Calculated properties

1. KBeAs (P-6m2, No. 187): r2SCAN shifted to the HSE06 gap theoretical onset energy in excess of the band gap E_g 0.91 eV, photon energy at which the direct absorption coefficient reaches 10 μm⁻¹ 2.66 eV, α_dir(589 nm) 0.76 per μm, limiting efficiency of a 0.5-micrometre-thick solar cell based on the direct absorption spectrum 15.0 %
2. alpha-AgCuPO4: DFT-r2SCAN bulk elastic modulus 84 GPa
3. ThAu2In (Fm-3m, No. 225): DFT-r2SCAN Th 6d orbital occupancy per atom 2.9, thorium 6d band centre (filled states only, Fermi level at zero) -3.27 eV, Th 5f orbital occupancy per atom 0.6, thorium 5f band centre (filled states only, Fermi level at zero) -2.41 eV, Au 5d orbital occupancy per atom 9.5, gold 5d band centre (filled states only, Fermi level at zero) -5.04 eV
4. Mg2Pt4CuSi3 (P-4m2): DFT-r2SCAN imaginary part of the dielectric constant due to interband transitions at 0.5 eV 80, imaginary part of the dielectric constant due to interband transitions at 0.75 eV 66, imaginary part of the dielectric constant due to interband transitions at 1 eV 51, imaginary part of the dielectric constant due to interband transitions at 1.25 eV 30, imaginary part of the dielectric constant due to interband transitions at 1.5 eV 30, imaginary part of the dielectric constant due to interband transitions at 2 eV 17
5. MoRh4 (I4/m): DFT-r2SCAN Fermi-level DOS projected onto Mo 4d orbitals (per eV per Mo atom) 1.12, Fermi-level DOS projected onto Rh 4d orbitals (per eV per Rh atom) 1.02
6. K3CeAc2O6 (C2/m, No. 12): r2SCAN+U saturation magnetic polarisation J_s 0.050 T
7. LaCoP (I41md): DFT-r2SCAN imaginary part of the dielectric constant due to interband transitions at 3 eV 11, imaginary part of the dielectric constant due to interband transitions at 5 eV 8.9
8. NaNiAsO4 (R-3, No. 148): r2SCAN+U avg. Bader charge (Na) 0.91 e, avg. Bader charge (Ni) 1.38 e, avg. Bader charge (As) 2.79 e, avg. Bader charge (O) -1.27 e